Simulation summary

Task: estimate the harmonic transition-state theory on optB88-vdW//rev-vdW-DF2 result for the surface reaction CHC(CH)N_ads → CHCCH_ads + N_ads on single-crystal Mo(111) (remark: the same calculation in rev-vdW-DF2 missed its lab check on barriers).
Answer: 200 °C forward rate constant, log10(k/s⁻¹) 6.6, 300 °C forward rate constant, log10(k/s⁻¹) 7.8, 400 °C forward rate constant, log10(k/s⁻¹) 8.7 and log10(k_rev/s⁻¹) at 300 °C, per site at unit coverages 1.9

Q: What does PBE0-D3(BJ)//ωB97X-D3(BJ) (ωB97X-V for some structures) give for the gas-phase oxygen transfer Ru(PhEt) + N2O → RuO(PhEt) + N2 (PhEt: ethylbenzene) (remark: the same calculation in ωB97M-V missed its lab check on activation energies; a lower saddle may exist)?
A: The activation enthalpy at 298 K relative to the separated reactants on the singlet surface is -23.4 kJ/mol.

Task: estimate the ωB97M-V//ωB97X-D3(BJ) result for gaseous Rh(EtCp)(CO)2 (name: dicarbonyl(ethylcyclopentadienyl)rhodium) (remark: not checked against measurements).
Answer: ionisation energy (vertical) 7.45 eV, IE_ad 7.08 eV, adiabatic electron affinity Eea 0.42 eV and anion VDE 1.25 eV

Task: estimate the CCSD(T)//ωB97X-D3(BJ) result for I⁻ formation from gaseous GeI3 by electron-induced ion-pair dissociation, leaving GeI2⁺ (remark: not checked against measurements).
Answer: thermochemical threshold at 0 K 6.98 eV

Q: What does one-shot HSE06 on r²SCAN+rVV10 orbitals and geometries give for a substrate-free ZrO2 film with a thickness of 10 cation layers, cut parallel to the (111) plane of the polar Pca21 crystal (polarization along c, 1 OH⁻ adsorbed on the positive surface and 1 H⁺ on the negative surface per 46 Å² cell) (remark: this method missed its lab check; sensitive to the arrangement of H; the k-mesh can miss a band edge)?
A: The IP (bulk VBM, P⁺ surface) is 7.70 eV and the depth of the bulk valence band maximum below the vacuum level of the negative polar face is 7.08 eV.

Q: What does ωB97M-V//ωB97X-D3(BJ) give for the gas-phase ligand-exchange reaction BCl3 + Si2H6 → BHCl2 + SiH3SiH2Cl?
A: The κ_Eck at 100 °C for the highest-lying TS is 1, the κ_Eck at 200 °C for the highest-lying TS is 1, the κ_Eck at 300 °C for the highest-lying TS is 1 and the κ_Eck at 400 °C for the highest-lying TS is 1.

Q: What does ωB97M-V/SMD//B3LYP-D4 give for the second intermediate in the aqueous cleavage of the Hf-O bond of Hf(OH)3-OHf(OH)3 (a cluster model of HfO2) by oxalic acid (3 further explicit waters, etchant at 1 mol/L, a path on which the metal first binds the new group; at this point: with the bond whole and a new group other than water on the metal)?
A: The Hf-O Wiberg bond order (bond to the leaving group) is 0.43, the IAO partial charge of the central Hf is 1.73 e and the q_IAO(leaving O) is -0.80 e.

Task: estimate the r2SCAN result for an O atom (bonded to 4 Zn; 3.76 Å from the defect) at interstitial H (charge -1; as a hydroxyl; nearest metals Zn at 2.2 Å, Zn at 2.3 Å, Zn at 2.4 Å, Zn at 2.6 Å and In at 2.8 Å) in amorphous indium zinc oxide with an atomic In:Zn ratio of 1:3 (remark: such values missed their lab check; a learned potential made the glass; it may ionize in a larger cell; metals trap two of the electrons, and in HSE06 such forms are almost never as stable as charge +1).
Answer: C_Q (e²qQ/h) of ¹⁷O 2.24 MHz and asymmetry parameter η of the electric field gradient tensor 0.45

Q: What does PBEsol ΔSCF on r²SCAN geometries give for C on S's site next to C on S's site in 2H-WS2 [P63/mmc] (2H polytype, at the measured lattice, charge 0, atom: S with 3 W at 2.40 Å, 3.2 Å from the defect) (remark: such values missed their lab check, which had only other elements)?
A: The binding-energy shift of the S 2p photoemission peak from its position in the defect-free material is -0.21 eV.

Q: What does ωB97M-V//ωB97X-D3(BJ) give for RuH2(PF3)2⁻(g) → RuH2(PF3)(g) + PF3⁻(g) (remark: not checked against measurements)?
A: The energy change on dissociation at 0 K is 3.97 eV.

Q: What does rev-vdW-DF2//r²SCAN+rVV10 give for the reaction MoCl5 → MoCl4* + Cl* at a full inhibitor layer of aniline (bound by aniline → aniline*; 1.8 per nm²), less one molecule per cell, on bare Pt(111) surface (1.67 nm² surface unit cell) (remark: not checked against measurements; its electronic state is in doubt)?
A: The reaction energy from the separated reactants to the adsorbed products is -3.10 eV.

Q: What does r²SCAN + T-matrix and Boltzmann transport give for the O_{C} defect in cubic diamond (C) (q = +1, 1 unpaired spin, defect density 1e20 cm⁻³, without phonon-carrier scattering) (remark: this method missed its lab check on dopants that give free carriers; leaves out scattering by the defect's spin or reorientation)?
A: The mean phonon-defect scattering rate at 4 THz (mass perturbation only) is 0.0048 ns⁻¹, the mean phonon-defect scattering rate at 6 THz (mass perturbation only) is 0.026 ns⁻¹, the mean phonon-defect scattering rate at 8 THz (mass perturbation only) is 0.091 ns⁻¹, the mean phonon-defect scattering rate at 12 THz (mass perturbation only) is 0.64 ns⁻¹, the mean phonon-defect scattering rate at 16 THz (mass perturbation only) is 4.0 ns⁻¹ and the mean phonon-defect scattering rate at 24 THz (mass perturbation only) is 10 ns⁻¹.

Task: estimate the harmonic transition-state theory on optB88-vdW//rev-vdW-DF2 result for SiHF* → SiF* + H* on the Si-terminated TaSi2(10-12) surface (remark: the same calculation in rev-vdW-DF2 missed its lab check on barriers; the surface itself rearranges).
Answer: 200 °C forward rate constant, log10(k/s⁻¹) 11.2, 300 °C forward rate constant, log10(k/s⁻¹) 11.5 and 400 °C forward rate constant, log10(k/s⁻¹) 11.8

Task: estimate the transition-state theory on ωB97M-V//r²SCAN+rVV10 result for the reaction O-H* + MoO2Cl2 → O-MoO2Cl* + HCl at a full inhibitor layer of (3-aminopropyl)triethoxysilane (bound by APTES + H* → SiC7H18NO2* + C2H6O; 1.4 per nm²) on amorphous SiO2 with 4.1×10¹⁴ OH/cm² (in-plane cell area 1.45 nm², pressure of the gas 10 Pa) (remark: not checked against measurements; an unconfirmed saddle; one patch of a glass that a learned potential made; the separated products may be too high; the slab has a lower form; with estimated vibrations).
Answer: base-10 logarithm of the per-site net rate in s⁻¹ at 250 °C, assuming no competing reactions -1.9, base-10 logarithm of the per-site net rate in s⁻¹ at 400 °C, assuming no competing reactions -1.8 and base-10 logarithm of the per-site net rate in s⁻¹ at 550 °C, assuming no competing reactions -1.7

Task: estimate the harmonic transition-state theory on r²SCAN+rVV10//rev-vdW-DF2 result for MoCl4* + H* → MoCl3* + HCl* on the Si-terminated (10-11) surface of hexagonal MoSi2 (remark: the same calculation in rev-vdW-DF2 missed its lab check on barriers; the surface itself rearranges; the saddle is only one stage's, and another may be higher; DFT didn't follow the whole path).
Answer: common logarithm of the rate constant of the forward reaction in s⁻¹ per site, at 200 °C and unit coverages 0.3, common logarithm of the rate constant of the forward reaction in s⁻¹ per site, at 300 °C and unit coverages 2.5, common logarithm of the rate constant of the forward reaction in s⁻¹ per site, at 400 °C and unit coverages 4.0 and log10(k_rev/s⁻¹) at 300 °C, per site at unit coverages 7.2

Task: estimate the TASK result for N on O's site with added H near the interface of amorphous SiO2 on amorphous InGaZnO4 (model 2) (1.5 Å into the amorphous InGaZnO4 from interface 1) (remark: one site in one model; the glass itself may hold the carrier; the passivant doesn't stay bonded at the defect; a nearby site is lower; a lower state of another sort isn't counted; includes a wider rearrangement of the stack; an unsure charge correction; its depth differs with its charge; the same calculation in HSE06 missed its lab check).
Answer: +4/0 trap level above the valence band edge of amorphous InGaZnO4 0.49 eV